Computed values

[PBEsol+DMFT] VIr2TeSe5 (#8): largest long-lived d-shell local moment in the paramagnetic state = 2.266 μB, maximum equal-time d-shell moment = 2.663 μB
[PBEsol+DMFT] Co23B6 (Fm-3m), Mn substituting for Co (next to 12 Co), 1 in 23: largest long-lived d-shell local moment in the paramagnetic state = 2.506 μB, maximum equal-time d-shell moment = 3.034 μB
[PBEsol+DMFT] MnFeHfSi2 (#119), neutral missing Fe atom, supercell size: 25 atoms: largest long-lived d-shell local moment in the paramagnetic state = 2.435 μB, maximum equal-time d-shell moment = 2.858 μB
[PBEsol+DMFT] Hf2Mo2C3 (#12): largest long-lived d-shell local moment in the paramagnetic state = 0.123 μB, maximum equal-time d-shell moment = 1.735 μB, quasiparticle mass enhancement factor m*/m_b = 1.073
[PBEsol+DMFT] Sc4TiAs5, thin film exposing the (100) face, roughly 8 Å in thickness, a {310} face of the cubic parent, outermost scandium substituted with hafnium: largest long-lived d-shell local moment in the paramagnetic state = 0.216 μB, maximum equal-time d-shell moment = 1.606 μB, quasiparticle mass enhancement factor m*/m_b = 1.104
[PBEsol+DMFT] A15 W, substitutional vanadium (12-fold site), substituted fraction x = 1/32: largest long-lived d-shell local moment in the paramagnetic state = 0.088 μB, maximum equal-time d-shell moment = 1.805 μB
[PBEsol+DMFT] IrRh2 (001) surface (#141), 5.7-Å-thick slab: largest long-lived d-shell local moment in the paramagnetic state = 0.137 μB, maximum equal-time d-shell moment = 1.314 μB, quasiparticle mass enhancement factor m*/m_b = 1.146
[PBEsol+DMFT] Fe2Si (11-20) surface (#164), 7.8-Å-thick slab: largest long-lived d-shell local moment in the paramagnetic state = 2.230 μB, maximum equal-time d-shell moment = 2.555 μB
[PBEsol+DMFT] ZrCoPt2 (100) surface (#139), 5.8-Å-thick slab: largest long-lived d-shell local moment in the paramagnetic state = 1.871 μB, maximum equal-time d-shell moment = 1.974 μB
[PBEsol+DMFT] MnFe3PtNi3 (Cm) (remark: not the ground state): largest long-lived d-shell local moment in the paramagnetic state = 3.079 μB, maximum equal-time d-shell moment = 3.365 μB
[PBEsol+DMFT] BiCrO3 (Pnma), Sn substituting for Bi, 1 in 8 (remark: not the ground state): largest long-lived d-shell local moment in the paramagnetic state = 2.899 μB, maximum equal-time d-shell moment = 3.042 μB
[PBEsol+DMFT] GeCu2O4 (#70), Te dopant on a Ge site, substituted fraction x = 1/4 (remark: not the ground state): largest long-lived d-shell local moment in the paramagnetic state = 0.882 μB, maximum equal-time d-shell moment = 0.954 μB
[PBEsol+DMFT] Mg3Ni5O8 (R-3m), Pt substituting for Ni (site 1 of 3), 1 in 10 (remark: not the ground state): largest long-lived d-shell local moment in the paramagnetic state = 1.904 μB, maximum equal-time d-shell moment = 1.929 μB
[PBEsol+DMFT] YFe2BSi (#107), neutral Si-on-B antisite defect, supercell size: 25 atoms: largest long-lived d-shell local moment in the paramagnetic state = 1.293 μB, maximum equal-time d-shell moment = 2.091 μB
[PBEsol+DMFT] V4CP2N (#164), O dopant on a N site, substituted fraction x = 1/4: largest long-lived d-shell local moment in the paramagnetic state = 0.309 μB, maximum equal-time d-shell moment = 1.840 μB
[PBEsol+DMFT] TlCr5S8 (C2/m) (remark: not the ground state): largest long-lived d-shell local moment in the paramagnetic state = 3.065 μB, maximum equal-time d-shell moment = 3.287 μB